DFT results

With DFT (r2SCAN), we obtain for tetragonal LaY₂Al₅O₁₂ in I4₁/acd a bulk modulus B_0 of 181 GPa. With DFT (r2SCAN), we obtain for hexagonal Tb₃H₅Se₂ in P6₃/mmc a bulk modulus B_0 of 89 GPa. Calculations on orthorhombic TbCrO₃ (terbium chromite) in Pnma with r2SCAN+U yield a bulk modulus B_0 of 209 GPa. With r2SCAN+rVV10, we obtain for CsLa7Al4Si4As2Te2 in R-3m a bulk modulus B_0 of 64 GPa. With DFT-PBEsol, we obtain for trigonal Hf₂Zr₂Hg₂C₃ in P3̄m1 a bulk modulus B_0 of 152 GPa. With r2SCAN+rVV10, we obtain for trigonal KHf₁₂B₁₆Bi₇ in P3m1 a bulk modulus B_0 of 62 GPa. Calculations on zircon-type ScAsO4 in I41/amd with r2SCAN+rVV10 yield a bulk modulus B_0 of 168 GPa. Calculations on cubic Sc₆Pd₁₆Al₇ in Fm3̄m with DFT (r2SCAN) yield a bulk modulus B_0 of 140 GPa. Calculations on monoclinic As₂TeS₂ in P2₁/c with r2SCAN+rVV10 yield a bulk modulus B_0 of 21 GPa. Calculations on tetragonal Co₁₁Ga in P4/mmm with DFT (r2SCAN) yield a bulk modulus B_0 of 201 GPa. With DFT (r2SCAN), we obtain for Al2Te3 in Cc a bulk modulus B_0 of 25 GPa. Calculations on trigonal NaTi₆B₁₀Sb₂ in P3̄m1 with r2SCAN+rVV10 yield a bulk modulus B_0 of 154 GPa. With DFT (r2SCAN), we obtain for rhombohedral NiGeO₃ in R3̄ a bulk modulus B_0 of 218 GPa. With DFT (r2SCAN), we obtain for hexagonal yttrium indium oxide in P6₃cm a bulk modulus B_0 of 158 GPa. With DFT (r2SCAN), we obtain for monoclinic Li₂VF₆ in C2/m a bulk modulus B_0 of 44 GPa. Calculations on La4C9 in R3c with DFT (r2SCAN) yield a bulk modulus B_0 of 98 GPa. With DFT (r2SCAN), we obtain for tetragonal HfZrAgH₃ in P4/nmm a bulk modulus B_0 of 137 GPa. With DFT (r2SCAN), we obtain for triclinic Na₄TeO₅ in P1̄ a bulk modulus B_0 of 66 GPa. Calculations on orthorhombic Y₅Ge₄Te in Pmmn with DFT (r2SCAN) yield a bulk modulus B_0 of 74 GPa. With DFT (r2SCAN), we obtain for tetragonal Rb₂MgSnO₄ in I4̄ a bulk modulus B_0 of 51 GPa. Calculations on monoclinic CsNa₂Lu₇O₁₂ in C2/m with DFT (r2SCAN) yield a bulk modulus B_0 of 58 GPa. Calculations on monoclinic Ti₂Al₃ in C2/m with DFT-PBEsol yield a bulk modulus B_0 of 117 GPa. With r2SCAN+rVV10, we obtain for triclinic AgIn₃Te₂Se₃ in P1 a bulk modulus B_0 of 34 GPa. With DFT (r2SCAN), we obtain for orthorhombic ScTaGe in Pnma a bulk modulus B_0 of 128 GPa.